When Ga8Mn4La (space group No. 139) is calculated with PET-OMat-S (machine-learned potential), the formation energy is -0.27 eV/atom.

We ran PET-OMAD-S (machine-learned potential) on ReMo2WS8 (space group No. 44) (remark: doubtful: it includes the strain energy of another functional's geometry) and found that its formation energy is -0.82 eV/atom.

When TiZrMg2S6 (space group No. 146) is calculated with DFT (PBE), the formation energy is -1.38 eV/atom.

When CoRuNi2 (space group C2/m) is calculated with PET-OMat-S (machine-learned potential), the formation energy is 0.13 eV/atom.

When NbSnHf2O8 (space group No. 38) is calculated with DFT (PBE) (remark: doubtful: it includes the strain energy of another functional's geometry), the formation energy is -2.65 eV/atom.

When In2GaAlO6 (space group Cm) is calculated with DFT (PBEsol), the formation energy is -1.97 eV/atom.

We ran r2SCAN meta-GGA on MoReTaP3 (space group No. 38) (remark: doubtful: it includes the strain energy of another functional's geometry) and found that its formation energy is -0.61 eV/atom.

We ran LAK on HfWN2 (space group P3m1) (remark: doubtful: it includes the strain energy of another functional's geometry) and found that its formation energy is -0.65 eV/atom.

When Ru2TiWO8 (space group No. 10) is calculated with RPBE (remark: doubtful: it includes the strain energy of another functional's geometry), the formation energy is -1.54 eV/atom.

We ran r2SCAN meta-GGA on TiSiC2 (space group No. 186) and found that its formation energy is -0.26 eV/atom.

When Zn2Hg2S3Se (space group No. 156) is calculated with DFT-LDA, the formation energy is -0.52 eV/atom.

When Ni2Pt2GeSi3 (space group No. 6) is calculated with DFT (PBEsol), the formation energy is -0.60 eV/atom.